r2SCANh predicts that RbAg2AuS2 (C2/m) (C2/m order with 33% unlike pairs) (remark: doubtful: it includes the strain energy of another functional's geometry) has an E_rel (reference: C2/m ordering, 67% unlike pairs) of 8.037 meV/atom. mBEEF gives HfSiGe2O8 (No. 2) (P-1 chemical order, 50% hetero-pairs) (remark: doubtful: it includes the strain energy of another functional's geometry) an E_rel (reference: C2/m ordering, 67% unlike pairs) of 15.66 meV/atom. DFT (r2SCAN) predicts that HfSnPt2S8 (C2/m) (C2/m order with 33% unlike pairs) has an E_rel (reference: C2/m ordering, 67% unlike pairs) of -31.80 meV/atom.